crystal  space group  theory  energy spacing of the two uppermost valence bands [eV]
BiAlF6  R-3  r2SCAN  1.08
C<sub>11</sub>H<sub>13</sub>Cl<sub>2</sub>N<sub>3</sub>OPt  P-1  r2SCAN+rVV10  0.02
GeS<sub>2</sub>  Ibam  r2SCAN+rVV10  0.35
NiK<sub>2</sub>TeO<sub>6</sub>  R3  r2SCAN+U  0.22
ZnCaOS  Cmc2<sub>1</sub>  r2SCAN  0.14
C<sub>17</sub>H<sub>16</sub>N<sub>4</sub>S  P-1  r2SCAN+rVV10  0.01
C<sub>15</sub>H<sub>19</sub>N  P-1  r2SCAN+rVV10  0.00
Ba3SnTe4  P4/mmm  r2SCAN+rVV10  0.68
Cd<sub>2</sub>SrCs<sub>3</sub>Cl<sub>9</sub>  P-3m1  r2SCAN+rVV10  0.00
CdDyTlCl<sub>6</sub>  P-31c  r2SCAN+rVV10  0.33
ZrSr<sub>7</sub>N<sub>6</sub>  Pbcn  r2SCAN  0.00
Cs2TlYCl6  P21/c  r2SCAN+rVV10  0.00